Q: What does r2SCAN on HSE06 geometries give for a F_i-B_C pair in 4H-silicon carbide (4H polytype, charge +1, spin 1/2, on the quasi-cubic site of C, about Cs symmetry, nucleus: C with 4 Si at 1.87 to 1.92 Å, 3.15 Å from the atom with the most spin, mean of 2 alike) (remark: in a test radical the isotropic part was over 25% off the all-electron value)?
A: The A_iso(¹³C) is 5.97 MHz and the dipolar part of the ¹³C hyperfine interaction, (A∥ − A_iso)/2 is 3.90 MHz.